First-principles data

According to r2SCAN on HSE06 geometries, substitutional nickel on the titanium site (Ni<sub>Ti</sub>) in antiferrodistortive strontium titanate (charge -1, spin 1/2, about C1 symmetry, nucleus: Ti with 6 O at 1.84 to 2.04 Å, 3.88 Å from the atom with the most spin, mean of 2 alike) (remark: not checked against measurements; some of the distortion may be the host's own) has a nuclear quadrupole coupling constant C<sub>Q</sub> of ⁴⁷Ti of -16.5 MHz.
According to PBEsol, a single O atom adsorbed on Re(0001) (remark: not checked against measurements) has an atomic adsorption energy with respect to the isolated atom (negative means binding) of -7.231 eV.
According to PBEsol, the band of the symmetric N-C stretch of CH3 bonded to N (one mode per cell) at the reacting site after the step SiMe3(NMe2) → SiMe3* + NMe2* on bare InAs(110) (1.6 nm² cell) (remark: not checked against measurements; the product may have lower forms) has an out-of-plane IR intensity per cell of 11 km/mol.
According to harmonic transition-state theory on rev-vdW-DF2, the reaction TiF4* + Al* → TiF3* + AlF* on Al-terminated γ-TiAl(110) precovered with 17.5 Al per nm² (1.37 nm² cell) (remark: this method missed its lab check on clean surfaces' barriers; the barrier may be too low, as DFT didn't follow the whole path; may be too fast, as any rise to the separated fragments isn't counted) has a log10(k<sub>f</sub>/s⁻¹) at 200 °C, per site at unit coverages of 4.8, a log10(k<sub>f</sub>/s⁻¹) at 300 °C, per site at unit coverages of 6.4 and a log10(k<sub>f</sub>/s⁻¹) at 400 °C, per site at unit coverages of 7.5.
According to r²SCAN, a Zn atom (bonded to 4 O; 3.53 Å from the defect) at an O vacancy (charge 0; the missing O was bonded to 1 Ga and 2 Zn; nearest metals Zn at 1.3 Å, Ga at 1.6 Å, Zn at 1.7 Å, Zn at 3.4 Å and Ga at 3.5 Å) in amorphous Ga-Zn oxide (Ga:Zn = 1:2) (remark: not checked against measurements; a learned potential made the glass; with the core hole its sign may differ) has a Zn 1s BE shift (initial state only) vs. mean Zn BE of the defect-free film of 0.04 eV and a Zn 1s BE shift (initial state only, same atom, defective minus pristine) of 0.01 eV.
According to r2SCAN on r2SCAN+rVV10 geometries, a C atom (bonded to 3 F and C; one of 2 alike) of intact adsorbed hexafluoroacetylacetone (enol) on a-HfO<sub>2</sub> with F coverage of 6.7 nm⁻² (coverage 0.84 per nm²) (remark: one small patch, and a learned potential made the glass; the surface is metastable, as it has a lower form; a bond of the surface opens) has a Bader charge on C in the ground state of 1.84 e, a Bader atomic charge q(C) in the core-hole final state, hole charge counted of 0.92 e, a Bader electrons gained by the adsorbate upon core-hole creation (overestimates the charge transfer) of 0.20 and a peak-to-peak variation of the initial-state carbon 1s shift among like atoms of 0.24 eV.
According to r²SCAN, vacancy-mediated osmium diffusion in orthorhombic dinickel silicide (Pnma) (on Ni's site, paired with a vacancy of Ni, axes b < a < c, rich limits set by the pure elements or spontaneous vacancies, ignoring other compounds) (remark: this method missed its lab check; diffusion in real samples may be far faster) has an activation energy of diffusion with equilibrium vacancies, Ni-rich of 2.72 eV and an activation energy of diffusion with equilibrium vacancies, Si-rich of 1.93 eV.
According to PBEsol, the band of the rock of CH3 bonded to N (mixed with the antisymmetric N-C stretch of CH3 bonded to N; bend of OH bonded to Si; the 3rd highest in wavenumber of 3 such; one mode per cell) at the reacting site before the step O-Mo(NMe2)3* → O-MoH(NMe2)2* + MeN=CH2 (earlier: Mo(NMe2)4 binds at O-H and loses NMe2 as HNMe2) on SiO<sub>2</sub>(101) (α-cristobalite, 4.9 single silanols/nm²) (1.6 nm² cell) (remark: such values missed their lab check in r2SCAN+rVV10) has a harmonic vibrational frequency of 987 cm^-1.
According to G0W0@ωB97X-D3(BJ)//ωB97X-D3(BJ), gaseous SiH2(NCO) (name: dihydrido(isocyanato)silicon) (remark: not checked against measurements) has a BE of occupied level 1 (levels counted from the highest, degeneracies grouped) of 8.8 eV, a BE of occupied level 2 (levels counted from the highest, degeneracies grouped) of 11.4 eV, a BE of occupied level 3 (levels counted from the highest, degeneracies grouped) of 11.9 eV, a BE of occupied level 4 (levels counted from the highest, degeneracies grouped) of 12.4 eV, a BE of occupied level 5 (levels counted from the highest, degeneracies grouped) of 13.6 eV and a BE of occupied level 6 (levels counted from the highest, degeneracies grouped) of 15.4 eV.
At the r²SCAN level, substitutional selenium on the oxygen site (Se<sub>O</sub>) in cubic indium oxide (net spin 1 μB at charge +5 and 0 μB at charge +4) (remark: it has rearranged away from the named sites; one charge is never the lowest (negative U); an unsure charge correction; one charge would lose its carrier to a band; from an extrapolated curve; such values missed their lab check) shows a reorganisation energy λ for q = +5, starting at the q = +4 equilibrium geometry of 0.69 eV and an electron–phonon coupling strength (Huang–Rhys factor) in charge state +5, from the geometry of charge state +4 of 22.
According to rev-vdW-DF2, MoI4 adsorbed on Mo(110) precovered with 3.6 C2H5 per nm² (1.12 nm² cell) (remark: an adsorbed state may be short-lived; it may split as it lands) has a shortest Mo(adsorbate)–Mo(surface) bond length of 2.56 Å, a shortest interfacial I–Mo bond, adsorbate I to surface Mo of 2.83 Å and a longest Mo–I bond in the adsorbed species of 2.90 Å.
According to harmonic transition-state theory on rev-vdW-DF2, the elementary step SiH<sub>2</sub>I<sub>2</sub>* → SiHI<sub>2</sub>* + H* over Co/Si-terminated CoSi(100) with 20.5 Co adatoms per nm² (1.17 nm² cell) (remark: this method missed its lab check on clean surfaces' barriers; an adsorbed state may be short-lived; the saddle is mainly another motion than the bond's breaking; further bonds break past the saddle) has a lg(k<sub>rev</sub>/s⁻¹) at 300 °C, site-normalised, unit coverages of -2.5.
At the rev-vdW-DF2 level, the band of the C-C stretch of CH3 bonded to C (mixed with the N-C stretch of CH2 bonded to C and N; the 3rd highest in wavenumber of 3 such; one mode per cell) at the reacting site after the step Hf(NEtMe)4 → Hf(NEtMe)3* + NEtMe* on adsorbate-free Ge(100) with tilted dimers in a p(2×2) arrangement (1.3 nm² cell) (remark: not checked against measurements; the product may have lower forms) shows an out-of-plane IR intensity per cell of 2.8 km/mol.
According to RPBE on r2SCAN geometries, an extra Zr atom in amorphous Ti47N33O20 (relaxed from the largest voids, mean over sites) (remark: not checked against measurements; a learned potential made the glass) has a solution energy relative to bulk Zr of -0.51 eV.
At the LAK with a full core hole on r2SCAN geometries level, an O atom (neighbours Ga at 1.85 Å (which has 4 O), Ga at 1.89 Å (4 O), Ga at 1.89 Å (4 O)) in amorphous In-Ga oxide (In:Ga = 1:5) (defect-free, quenched sample 4, 1 eV broadening, energy scale calibrated to ZnO's measured peak) (remark: such values missed their lab check; a learned potential made the glass) shows an O K-edge absorption onset at a cross section of 0.25 Mb of 532.97 eV, an O K-edge XAS centroid (528–548 eV) of 538.84 eV, an O K-edge XAS peak position (1st of 3 peaks) of 534.6 eV, an O K-edge NEXAFS peak energy (2nd peak out of 3) of 540.2 eV and an O K-edge absorption peak energy (3rd of 3 peaks) of 545.9 eV.
At the RPBE on rescaled PBEsol geometries level, a freestanding 1.84-nm-thick (110)-oriented thin film of cubic nickel (Fm-3m) (15 atomic layers) (remark: not checked against measurements) shows an E − E<sub>bulk</sub> per atom at 0 K of 0.148 eV/atom and an excess energy per unit nominal surface area at 0 K of 2.00 J/m².
At the rev-vdW-DF2 level, V_N–Cd_B pair in isolated 1L h-BN (remark: depends on the cell's size; not checked against measurements) shows an association energy for neutral defects (positive if bound) of 6.78 eV.
According to r2SCAN+rVV10, the reaction O-H* + ZrCp(NMe2)3 → O-Zr(C5H5)(NMe2)2* + HNMe2 (first ligand exchange) on α-Al<sub>2</sub>O<sub>3</sub>(0001), hydroxylated with 5.1 nm⁻² terminal OH and 5.1 nm⁻² bridging OH (1.37 nm² cell) (remark: not checked against measurements; other bonds change too) has an energy of reaction between isolated reactants and isolated products of -1.37 eV, a ΔE<sub>rxn</sub> from the separated reactants to the adsorbed products, prior to desorption of -2.22 eV and a desorption energy of the gaseous product of 0.85 eV.
According to r2SCAN+rVV10, a surface Cu atom (bonded to O, and to S of the adsorbate; 0.6 Å below the adsorbate-free surface's top heavy atom) beside intact adsorbed EtSH on Cu<sub>2</sub>O(111) (clean surface) (coverage 0.81 per nm²) (remark: another termination may be more stable; the surface is metastable, as it has a lower form) has a copper–oxygen bond length of 1.86 Å and a Cu(surface)-S(adsorbate) bond distance of 2.15 Å.
According to RPBE, N diffusion along the coincidence interface of Ir(111) with N-terminated wurtzite AlN(000-1) (matched at 4:3 surface cells, rotated by 30°, AlN strained by 1% and 1%) (remark: the same calculation in r2SCAN missed its lab check; an idealized interface) has an energy of N in the substitutional position above its ground-state configuration there of 1.27 eV and an interstitial N energy relative to the most stable N site there of 0.00 eV.
At the PBEsol level, Ge at the Rh/TiN coincidence phase boundary with (111) planes facing each other and Ti-terminated TiN (one solute atom per 1.00 nm², matched at 16:13 surface cells, rotated by 13.9°, TiN strained by -0.4% and -0.4%) (remark: the same calculation in r2SCAN missed its lab check; an idealized interface, with no sites tried inside the TiN; the conductor would break within itself first) shows a Rice-Wang change in work of separation per solute atom, solute on the TiN fracture surface (negative if embrittling) of 0.10 eV.
According to HSE06 on r2SCAN geometries, a metal with a share of the trapped electrons at interstitial H (charge -1; with two electrons trapped on metals) in amorphous indium gallium zinc oxide with an atomic ratio of In:Ga:Zn = 2:1:3 (remark: such values missed their lab check; a learned potential made the glass; most sites may ionize in a larger cell; some sites include a lasting rearrangement of the glass; most sites are probably less stable than at charge +1) has a ⁶⁷Zn nuclear quadrupole coupling constant C_Q (mean absolute value, 12 sites with Zn in that position) of 21.4 MHz, a ⁶⁷Zn NMR quadrupolar coupling magnitude abs(C_Q), lowest of 12 Zn sites of 9.4 MHz, a maximum absolute nuclear quadrupole coupling constant C_Q of zinc-67 among 12 sites where that atom is zinc of 32.7 MHz and a ⁶⁷Zn NQCC (C_Q) magnitude scatter (1σ, N = 12 Zn sites) of 8.7 MHz.
According to harmonic transition-state theory on r2SCAN+rVV10//rev-vdW-DF2, SiH<sub>3</sub>N(CH<sub>3</sub>)<sub>2</sub>* → N(CH<sub>3</sub>)<sub>2</sub>* + SiH<sub>3</sub>* on Ta-precovered, Si-terminated TaSi<sub>2</sub>(10-12) (17.7 Ta/nm²) (1.53 nm² cell) (remark: the same calculation in rev-vdW-DF2 missed its lab check on clean surfaces' barriers; the layer has a lower arrangement that the search missed; may be too fast, as any rise to the separated fragments isn't counted; further bonds break past the saddle) has a log10 of the reaction probability per gas-surface collision at 300 °C of 0.0.
At the LC-ωPBE-D3(BJ)/SMD//B3LYP-D4 level, Si–O bond cleavage in Si(OSiH<sub>3</sub>)<sub>2</sub>F-OSiH<sub>3</sub> (a cluster model of SiO<sub>2</sub>) by aqueous NH<sub>2</sub>OH attacking through its O atom (3 further explicit waters, etchant at 1 mol/L, associative path) (remark: this method missed its lab check) shows a G(reactant complex) − G(separated reactants) at 25 °C of 26.3 kJ/mol, a free energy of the Si–O bond-forming transition state TS1 relative to the isolated reactants at 25 °C of 42.6 kJ/mol, a ΔG(INT1, adduct) at 25 °C relative to separated reactants of 15.0 kJ/mol, a second-intermediate free energy referenced to the free reactants (adduct, 25 °C) of 72.9 kJ/mol and a free energy of the product complex with respect to the isolated reactants at 25 °C of 24.0 kJ/mol.